DFT results

Task: estimate the DFT-PBE result for SrAl<sub>2</sub>TiO<sub>6</sub> (strontium aluminum titanium oxide) (Imm2) ((010) biaxial strain, ε<sub>∥</sub> = -3%, ε<sub>⊥</sub> = 0) (remark: doubtful).
Answer: strain energy 26.97 meV per atom

Q: What does DFT-PBEsol give for Ti<sub>2</sub>VTa<sub>2</sub>C<sub>5</sub> (titanium vanadium tantalum carbide) (R-3m)?
A: The formation energy from the elements is -0.76 eV/atom.

Task: estimate the r²SCAN+rVV10 result for SnPtS<sub>2</sub>Se<sub>2</sub> (P3m1).
Answer: average volume per atom 22.4 Å³/atom

Q: What does DFT-PBE give for marcasite-type osmium diphosphide (remark: doubtful)?
A: The directional harmonic mean hole mass ⟨1/m<sub>h</sub>*⟩⁻¹ is 0.932 mₑ.

Q: What does DFT-PBEsol give for a two-dimensional structure of zirconium pentatelluride (ZrTe<sub>5</sub>)?
A: The vacuum work function is 4.45 eV.

Task: estimate the DFT-PBE result for yttrium scandate (YScO<sub>3</sub>) (Pm-3m) (remark: doubtful: it includes the strain energy of another functional's geometry).
Answer: formation energy from the elements -3.07 eV/atom

Q: What does PBEsol+D3(BJ) give for SiGeC<sub>4</sub>P<sub>8</sub> (P-43m)?
A: The computed E<sub>gap</sub> is 0.00 eV.

Task: estimate the vdW-DF-cx result for ordered CdI<sub>1.5</sub>Cl<sub>0.5</sub> (R-3m) (+0.8% isotropic strain within the (0001) plane).
Answer: conduction-band effective mass 0.43 mₑ